r2SCAN meta-GGA run on AcKSe₂ (space group R-3m) finished: lowest optical phonon frequency at Γ (imaginary shown as negative) = 85.20 cm⁻¹, direction-averaged optical dielectric constant = 4.489, isotropically averaged refractive index n(λ → ∞) = 2.119, ne − no = -0.238
r2SCAN meta-GGA run on MgTiRuIr (space group F-43m), +2% biaxial strain in the (111) plane finished: N(E) within ~0.2 eV of EF = 0.659 states/eV per atom, average vF = 4.658 10⁵ m/s, strain energy = 11.56 meV/atom, average in-plane stress (σxx + σyy)/2 (tensile > 0) = 6.255 GPa
DFT (PBEsol) run on InAl₃AsSb₃ (space group Cm), at 1 gigapascals finished: volume per atom = 28 Å³ per atom
HSE06 hybrid DFT run on Mg₂YFe₂ (space group I4/mmm) (remark: doubtful: the run may have ended in a false, metastable or unconverged electronic or spin state) finished: lowest optical phonon frequency at Γ (imaginary shown as negative) = -349.2 cm⁻¹
MACE-MPA-0 (machine-learned potential) run on VRuIrPt (space group Pmmm), fixed VFeIrPt cell (remark: without LO-TO splitting) finished: top zone-centre optical mode = 229 cm⁻¹
HISS run on W₅Mo (space group Cmmm) finished: N(E) within ~0.4 eV of EF = 0.305 states/eV per atom
r2SCAN meta-GGA run on Sr₂ZrAlO₆ (space group Fm-3m) finished: electron-phonon mass enhancement parameter λ = 0.151, electron mean free path at 300 K = 6.757 nm
DFT (PBEsol) run on w-BN finished: lowest optical phonon frequency at Γ (imaginary shown as negative) = 468.1 cm⁻¹, isotropic average of the lattice thermal conductivity tensor at 300 K = 717.2 W/(m·K), phonon thermal conductivity perpendicular to the c-axis at 300 K = 735.9 W/(m·K), lattice thermal conductivity parallel to c (300 K) = 679.9 W/(m·K), average lattice thermal conductivity of the isotopically pure crystal at 300 K = 1337 W/(m·K) [observed: BN (cubic, F-43m): thermal conductivity = 600 W/(m K) (300 K); BN (h-BN, P63/mmc): thermal conductivity = 602 W/(m K) (in the basal plane, 298 K, trilayer, uncertainty 247); BN (hexagonal, P63/mmc): thermal conductivity = 3 W/(m K) (along c, approximate value)]
HSE06+BSE run on SnSi₃O₈ (space group P3) finished: Eb^exc of the direct-exciton ground state = 1.904 eV, optical gap (lowest bright exciton) = 3.935 eV, refractive index at 589 nm including excitonic effects = 1.543
r2SCAN+SOC run on Ta₃In (space group P4/mmm) finished: volume per atom = 19 Å³ per atom
HISS+SOC run on CsKLi₂Cl₄ (space group Cmmm) finished: CBM effective mass = 0.51 m_e
r2SCAN meta-GGA run on InGa₄AlNAs₅ (space group Cm), fixed InGa₄AlNP₅ cell finished: average nearest-neighbor distance = 2.235 Å, mean As-site bond distance (CN = 4) = 2.385 Å
DFT (PBEsol) run on CaRu₂BGe₂ (space group P4/mmm) finished: formation energy = -0.5 eV atom⁻¹
MACE-MPA-0 (machine-learned potential) run on Mn₂FeAl (space group P4/mmm) (remark: doubtful: it relaxed to a cell whose proportions differ from the given one's by over 8%) finished: C44 = 134.7 GPa, Poisson's ratio (Voigt–Reuss–Hill average) = 0.313, longitudinal wave speed cL in a polycrystal = 5.776 km/s, transverse elastic wave velocity in the polycrystal = 3.016 km/s, θD^el = 434.4 K
HSE06+D3 run on PSeCl (space group P3m1) finished: lowest optical phonon frequency at Γ (imaginary shown as negative) = 63.53 cm⁻¹
PBEsol+SOC run on cubic AlSb, (111)-plane biaxial strain: +2% finished: strain energy = 8.004 meV/atom, average in-plane stress (σxx + σyy)/2 (tensile > 0) = 2.153 GPa
HSE06 hybrid DFT run on AlB₃P₂Sb₂ (space group Cmm2), at 3 gigapascals finished: volume per atom = 16 Å³ per atom
PET-OMat-S (machine-learned potential) run on ZnIn₄N₄S (space group R3m) finished: formation energy = -0.1 eV atom⁻¹
r2SCAN meta-GGA run on Ga₂AlP₃ (space group I-4m2), (001)-plane biaxial strain: +2% finished: theoretical minimum direct band gap = 1.778 eV
BEEF-vdW run on Hf₂TeSe (space group Imma) finished: volume per atom = 25 Å³ per atom
HSE06 hybrid DFT run on Cu2SnTe3 (space group Imm2), -1.6% biaxial strain in the (001) plane finished: strain energy = 3.006 meV/atom, average in-plane stress (σxx + σyy)/2 (tensile > 0) = -1.058 GPa
r2SCAN meta-GGA run on V2AlC MAX phase (space group P63/mmc), -0.5% biaxial strain in the (10-10) plane finished: volume per atom = 12 Å³ per atom
DFT (PBEsol) run on HfSnGe2O8 (space group C2/m) (remark: without LO-TO splitting) finished: top zone-centre optical mode = 788 cm⁻¹
DFT-LDA run on TaWGe2 (space group Pm) finished: N(E) within ~0.2 eV of EF = 0.521 states/eV per atom, average vF = 5.020 10⁵ m/s